DFT results

r²SCAN+rVV10 gives Cr adatom on a free-standing 1H-WS<sub>2</sub> monolayer with a nearest-neighbour S divacancy in the top layer (at the saddle point for penetration through the sheet) a h above the central plane of the sheet of -0.06 Å, a Bader charge on the Cr atom of 0.79 e, a Hirshfeld magnetic moment of Cr of 1.08 μB, a net spin moment of 0 μB, a shortest Cr–S interatomic distance of 2.26 Å and a shortest Cr–W interatomic distance of 2.31 Å.

r²SCAN+rVV10 predicts that one Cr atom on free-standing monolayer 1H-MoSe2 with one Se vacancy in the upper face (where it lands from below) (remark: this method missed its lab check) has a h above the central plane of the sheet of -3.14 Å.

r²SCAN+rVV10 predicts that single Na atom on freestanding 1T-PtS<sub>2</sub> monolayer with one S vacancy in the top S layer (where the adatom comes to rest after approaching the upper face) (remark: this method missed its lab check) has a h above the central plane of the sheet of 2.41 Å.

r²SCAN+rVV10 gives Au adatom on free-standing 1L 1H-WS<sub>2</sub> with a V_W + 3V_S defect complex of adjacent sites, cut from the upper face (in the ground-state configuration) a h above the central plane of the sheet of -0.25 Å, a Bader charge on the Au atom of -0.11 e, a Hirshfeld magnetic moment of Au of 0.02 μB, a net spin moment of 1 μB, a shortest Au–S interatomic distance of 2.34 Å and a shortest Au–W interatomic distance of 2.86 Å.

r²SCAN+rVV10 predicts that a single Ni atom on a free-standing 1H-MoS<sub>2</sub> sheet one layer thick, with one S vacancy on its upper face, stretched 2% biaxially (adsorption site on approach from below) (remark: this method missed its lab check) has a h above the central plane of the sheet of -2.46 Å.

r²SCAN+rVV10 gives single Sn atom on freestanding monolayer h-BN with one N vacancy (at the saddle point for penetration through the sheet) a h above the central plane of the sheet of 0.30 Å, a Bader charge on the Sn atom of 0.92 e, a Hirshfeld magnetic moment of Sn of 0.23 μB, a net spin moment of 1 μB, a shortest Sn–N interatomic distance of 2.05 Å and a shortest Sn–B interatomic distance of 2.06 Å.

r²SCAN+rVV10 predicts that Ru adatom on free-standing 1L 1H-MoS<sub>2</sub> with a V_Mo + 3V_S defect complex of adjacent sites, cut from the upper face (adsorption site on approach from below) (remark: this method missed its lab check) has a h above the central plane of the sheet of -0.76 Å.

r²SCAN+rVV10 gives one Pd atom on free-standing monolayer 1H-MoS2 with one S vacancy in the upper face (where it lands from above) (remark: this method missed its lab check) a h above the central plane of the sheet of 1.90 Å.

r²SCAN+rVV10 gives Sc single atom + V_S(top) in free-standing GaS monolayer (in the ground-state configuration) a h above the central plane of the sheet of -1.55 Å, a Bader charge on the Sc atom of 1.70 e, a Hirshfeld magnetic moment of Sc of 0.21 μB, a net spin moment of 1 μB, a shortest Sc–S interatomic distance of 2.41 Å and a shortest Sc–Ga interatomic distance of 2.72 Å.

r²SCAN+rVV10 predicts that one Fe atom on free-standing monolayer 1H-MoS2 with O in place of one S of the upper face (where it lands from below) (remark: this method missed its lab check) has a h above the central plane of the sheet of -2.53 Å.

r²SCAN+rVV10 gives single Sc atom on free-standing ML h-BN with an B-rich 5-7 tilt grain boundary (B-B bonds, misorientation 21.8°) (at the saddle point for penetration through the sheet) a h above the central plane of the sheet of 0.11 Å, a Bader charge on the Sc atom of 1.64 e, a Hirshfeld magnetic moment of Sc of 0.31 μB, a net spin moment of 1 μB, a shortest Sc–N interatomic distance of 1.94 Å and a shortest Sc–B interatomic distance of 2.08 Å.

r²SCAN+rVV10 predicts that one Ta atom on free-standing monolayer 1H-WSe2 with O in place of one Se of the upper face (at its deepest site) (remark: a lower state that displaces an atom of the sheet isn't counted) has a h above the central plane of the sheet of 1.55 Å, a Bader charge on the Ta atom of 1.34 e, a Hirshfeld magnetic moment of Ta of 0.17 μB, a net spin moment of 1 μB, a shortest Ta–O interatomic distance of 1.97 Å and a shortest Ta–W interatomic distance of 2.41 Å.

r²SCAN+rVV10 gives 1H-WS<sub>2</sub> monolayer, free-standing, with one top-side S point vacancy and one Ir atom (adsorption site on approach from below) (remark: this method missed its lab check) a h above the central plane of the sheet of -2.65 Å.

r²SCAN+rVV10 gives one Pd atom on free-standing monolayer h-BN with a single N vacancy (at the transition state for passing through) a h above the central plane of the sheet of -0.36 Å, a Bader charge on the Pd atom of -0.77 e, a Hirshfeld magnetic moment of Pd of 0.10 μB, a net spin moment of 1 μB, a shortest Pd–B interatomic distance of 1.88 Å and a structural deformation energy of the sheet of 3.40 eV.

r²SCAN+rVV10 predicts that single Zr atom on freestanding 1T-PtSe<sub>2</sub> monolayer with one Se vacancy in the top Se layer (at the saddle point for penetration through the sheet) has a h above the central plane of the sheet of -2.21 Å, a Bader charge on the Zr atom of 1.71 e, a shortest Zr–Se interatomic distance of 2.45 Å, a shortest Zr–Pt interatomic distance of 2.94 Å and a structural deformation energy of the sheet of 1.78 eV.

r²SCAN+rVV10 gives Al adatom on a free-standing 1H-WSe<sub>2</sub> monolayer with a nearest-neighbour Se divacancy in the top layer (at the saddle point for penetration through the sheet) a h above the central plane of the sheet of -2.34 Å, a Bader charge on the Al atom of 1.90 e, a Hirshfeld magnetic moment of Al of 0.29 μB, a net spin moment of 1 μB, a shortest Al–Se interatomic distance of 2.25 Å and a shortest Al–W interatomic distance of 2.60 Å.